Calculated properties

With GGA-PBEsol, we obtain for MgCdHg4S6 (Cm) a formation energy of -0.45 eV per atom.
Calculations on V2AlN (P63/mmc) with AM05 (remark: doubtful: it includes the strain energy of another functional's geometry) yield a formation energy of -0.96 eV per atom.
With PET-OMat-S+D3(BJ) (machine-learned potential), we obtain for Ga2Te5 (Cmc2_1) a formation energy of -0.21 eV per atom.
With HSE06, we obtain for Sc3Fe8Ga (R3m) (remark: doubtful) a formation energy of -0.12 eV per atom.
With rVV10, we obtain for a freestanding sheet of Hf2PtS3Se3 (Cm) (1 monolayer) a formation energy of -0.97 eV per atom.
Calculations on a sheet of ReOF2 (C2/m) (1 layer) with r2SCAN+rVV10 yield a formation energy of -1.95 eV per atom.
Calculations on Ca3LaRh4Sn8 (Cm) with r²SCAN yield a formation energy of -0.73 eV per atom.
Calculations on a sheet of VSiTe (P4/nmm) (1 layer) with r2SCAN+D3(BJ) yield a formation energy of -0.30 eV per atom.